Computed values

SnZrO3 (space group #99) by rSCAN → volume 14.4 Å³ per atom
InSnCrCl6 (space group #143) by r²SCAN+rVV10 → net magnetic moment 0.33 μB per atom
MnS2 (space group #186), (0001) plane strained biaxially by -3.6% by optPBE-vdW → density of states within about 0.2 eV of the Fermi level 0.423 states/eV per atom, spin polarisation near the Fermi level -22.94 %, largest spin moment on one atom 2.682 μB, mean in-plane stress, positive in tension -3.559 GPa [measured: unstrained MnS2 (pyrite, Pa-3): ordered moment = 5 μB (for Mn)]
LaAuOS (space group #67) by DFT-HSE06 → theoretical band gap 1.56 eV
MgCd3SeTe3 (space group #156) by PET-OMat-S (machine-learned potential) → shear modulus (Hill average) 13.05 GPa, Young's modulus (Hill average) 34.96 GPa, elastic constant C11 54.65 GPa, elastic constant C12 29.53 GPa, elastic constant C13 24.08 GPa, elastic constant C33 61.26 GPa
Au2ZnGeS4 (space group Pmn21) by PET-OMat-S (machine-learned potential) → volume 23.4 Å³ per atom
Cr4Mo3 (space group #12) by DFT-PBEsol → density of states within about 0.2 eV of the Fermi level 0.769 states/eV per atom
C24H16F4I2N2 (space group #2), ε = +2.4% along [010], all other strain components zero by RS-DDH → theoretical band gap 5.40 eV
SrMgNiPdSi2 (space group #11) by PET-OMat-S (machine-learned potential) → shear modulus (Hill average) 40.78 GPa, Young's modulus (Hill average) 103.8 GPa, highest zone-centre vibration of the computed cell 339.3 cm⁻¹, energy relative to the P2/m order -0.376 meV/atom, Poisson's ratio (Hill average) 0.272, longitudinal speed of sound in a polycrystal 5.140 km/s
8H-SiC (space group P63mc), -2.4% biaxial strain in the (11-20) plane, other dimensions held by mBJ → hole mass (harmonic mean over directions) 0.602 m_e [measured: SiC (6H, P63mc): hole mass = 1 m_e (p-type, Hall measurements)]
RePt3O6 (space group #65) by DFT-PBEsol → formation energy -0.49 eV per atom
C9H9NO2 (space group #2), biaxially strained by +2.4% in the (001) plane, cell otherwise fixed by rVV10 → mean electron effective mass 1.52 electron masses
Mg6ZnAl (space group #65), P4/mmm ordered phase by DFT-r2SCAN → lattice constant a 6.067 Å, lattice constant b 6.127 Å, lattice constant c 8.659 Å, density 2.458 g/cm³, mean distance to the nearest neighbour 3.033 Å
Ta4Ir (space group #87) by PET-OMat-S (machine-learned potential) → bulk modulus 224 GPa
C2H8ClN5O (space group #2), -3% [001] uniaxial strain by r²SCAN+D3(BJ) → longest distance from N to its first shell of neighbours 1.389 Å, mean transverse strain 1.509 %
Co2Pt4AuCu (space group #99), (110) plane strained biaxially by -3% by DFT-r2SCAN → volume 13.9 Å³ per atom
MoPt7 (space group I4/mmm) by SCAN → density of states within about 0.2 eV of the Fermi level 1.162 states/eV per atom
wurtzite GeC (space group P63mc), -1.5% biaxial strain in the (0001) plane by PET-OMat-S (machine-learned potential) → volume 11.9 Å³ per atom
Cu2Ag (space group I4/mmm), on the lattice of Pd2Ag by PET-OMat-S (machine-learned potential) → bulk modulus 46 GPa
Ni2AuSn2 (space group #156) by PET-OMat-S (machine-learned potential) (remark: without LO-TO splitting) → highest zone-center phonon frequency 225 cm⁻¹
TiTa3CN3 (space group P3m1) by DFT-r2SCAN → formation energy -1.11 eV per atom
Cd3SeTe2 (space group #164) by WC → density of states within about 0.2 eV of the Fermi level 0.413 states/eV per atom
KBaAs (space group F-43m) by DFT (LDA) → formation energy -0.81 eV per atom
ScCu5Sb (space group #123) by MS-PBEl → density of states within about 0.2 eV of the Fermi level 0.450 states/eV per atom